First-principles data

Cu (Fm-3m), B-C pair (interstitial B and interstitial C), 108-site supercell; PBEsol on rescaled r²SCAN geometries (remark: not checked against measurements; the lone B has another site of nearly the same energy; only an order of magnitude, with no vibrational entropy); log₁₀ K_pair at 100 °C (dilute-limit equilibrium ratio of pair concentration to the product of isolated-solute concentrations, all per host atom): 5.1; log₁₀ K_pair at 400 °C (dilute-limit equilibrium ratio of pair concentration to the product of isolated-solute concentrations, all per host atom): 3.3
cubic Ir (iridium) (Fm-3m), C-O pair (interstitial C and O off-centre on a vacant Ir site), supercell, N_sites = 108; PBEsol on rescaled r²SCAN geometries (remark: not checked against measurements; may include binding to the vacancy beside O; the interaction reaches far, so further shells and periodic images may matter; only an order of magnitude, with no vibrational entropy); log₁₀ K_pair at 100 °C (dilute-limit equilibrium ratio of pair concentration to the product of isolated-solute concentrations, all per host atom): 18.6; log₁₀ K_pair at 400 °C (dilute-limit equilibrium ratio of pair concentration to the product of isolated-solute concentrations, all per host atom): 10.3
Al (Fm-3m), Mo-O pair (Mo on Al's site and interstitial O), 108-site supercell; DFT-r2SCAN (remark: not checked against measurements; may not be converged with the k-mesh; only an order of magnitude, with no vibrational entropy); log₁₀ K_pair at 100 °C (dilute-limit equilibrium ratio of pair concentration to the product of isolated-solute concentrations, all per host atom): 1.9; log₁₀ K_pair at 400 °C (dilute-limit equilibrium ratio of pair concentration to the product of isolated-solute concentrations, all per host atom): 1.6
tetragonal CuAl2 (copper dialuminide) (I4/mcm), C-C pair (interstitial C), θ-phase supercell with 96 lattice sites; PBEsol on rescaled r²SCAN geometries (remark: not checked against measurements; only an order of magnitude, with no vibrational entropy); log₁₀ K_pair at 100 °C (dilute-limit equilibrium ratio of pair concentration to the product of isolated-solute concentrations, all per host atom): 7.6; log₁₀ K_pair at 400 °C (dilute-limit equilibrium ratio of pair concentration to the product of isolated-solute concentrations, all per host atom): 4.6
cubic Mo (molybdenum) (Im-3m), Ti-N pair (Ti on Mo's site and interstitial N), supercell, N_sites = 108; RPBE on rescaled r²SCAN geometries (remark: not checked against measurements; the interaction reaches far, so further shells and periodic images may matter; only an order of magnitude, with no vibrational entropy); log₁₀ K_pair at 100 °C (dilute-limit equilibrium ratio of pair concentration to the product of isolated-solute concentrations, all per host atom): 7.2; log₁₀ K_pair at 400 °C (dilute-limit equilibrium ratio of pair concentration to the product of isolated-solute concentrations, all per host atom): 4.3
hexagonal Ru (ruthenium) (P63/mmc), C-C pair (interstitial C), supercell, N_sites = 96; PBEsol on rescaled r²SCAN geometries (remark: not checked against measurements; may not be converged with the cell's size; may not be converged with the k-mesh; only an order of magnitude, with no vibrational entropy); log₁₀ K_pair at 100 °C (dilute-limit equilibrium ratio of pair concentration to the product of isolated-solute concentrations, all per host atom): 0.4; log₁₀ K_pair at 400 °C (dilute-limit equilibrium ratio of pair concentration to the product of isolated-solute concentrations, all per host atom): 0.2
cubic NiAl (nickel monoaluminide) (Pm-3m), N-O pair (N off-centre on a vacant Ni site and O off-centre on a vacant Ni site), isostructural with CsCl, 108 atomic sites per supercell; PBEsol on rescaled r²SCAN geometries (remark: not checked against measurements; may include binding to the vacancies beside the guests; the two sharing one site, which wasn't tried, may be lower; the interaction reaches far, so further shells and periodic images may matter; only an order of magnitude, with no vibrational entropy); log₁₀ K_pair at 100 °C (dilute-limit equilibrium ratio of pair concentration to the product of isolated-solute concentrations, all per host atom): 16.4; log₁₀ K_pair at 400 °C (dilute-limit equilibrium ratio of pair concentration to the product of isolated-solute concentrations, all per host atom): 8.9